compound & symmetry & case & theory & remark & electron effective mass m* [m₀] \\
\hline
Mg₄SSeTe₂ & Pm, #6 & - & GLLB-SC & - & 0.27 \\
titanium zirconium oxide TiZrO$_4$ & #4 & - & DFT (PBE) & - & 3.84 \\
Al$_6$P$_3$As$_2$Sb & #5 & +1.2% shear strain between [010] and [001] & DFT (PBEsol) & - & 0.28 \\
lutetium indium gallium oxide LuInGa$_2$O$_6$ & #164 & on the lattice of ScInGa2O6 & r2SCAN meta-GGA & - & 0.31 \\
iron hafnium niobium oxide FeHf$_2$NbO$_8$ & #35 & - & DFT (PBEsol) & doubtful & 1.79 \\
hafnium nickel tin & #216 & on the lattice of HfPdSn & DFT (PBE) & - & 0.56 \\
BaHf₂O₆Sr & P4/mmm & +2% uniaxial strain along [110] & DFT (PBE) & - & 0.49 \\
SnGeSi$_2$O$_8$ & #65 & - & DFT (PBE) & - & 0.29 \\
NaInGeS4 & P63 & at 2 GPa & DFT (PBE) & - & 0.18 \\
cesium tantalum niobium oxide Cs$_2$TaNbO$_6$ & #25 & -3.6% biaxial strain in the (001) plane, other dimensions held & WC & - & 0.50 \\
AlH3 & R-3c & +1% uniaxial strain along [0001] & DFT-LDA & - & 0.31 \\
barium strontium zirconium oxide BaSrZr$_2$O$_6$ & #225 & - & DFT (PBEsol) & - & 0.48 \\
Sn$_4$NF$_4$Cl & #8 & - & DFT-LDA & - & 0.29 \\
magnesium zinc oxide MgZnO$_2$ & #156 & +1.5% uniaxial strain along [0001] & PBE+D3 & - & 0.27 \\
In$_3$AlP$_2$As$_2$ & #8 & -2% biaxial strain in the (001) plane & DFT (PBEsol) & - & 0.06 \\
Li2TaNbO6 & R-3 & +0.75% uniaxial strain along [0001] & DFT (PBE) & - & 0.62 \\